First-principles data

formula, symmetry, method, mean atomic volume [Å³ per atom]
LuAgTe2, P-421m, r2SCAN+rVV10, 28